crystal  system  theory  shortest bond from adsorbate O to surface Ir [Å]  longest C-H bond length within the adsorbate [Å]  C-O bond length within the adsorbate [Å]  O-H bond length within the adsorbate [Å]
CH$_{3}$OH adsorbed on Ir(111) already carrying 13.6 F adatoms per square nanometre  A = 1.03 nm²  rev-vdW-DF2  2.05  1.10  1.46  1.01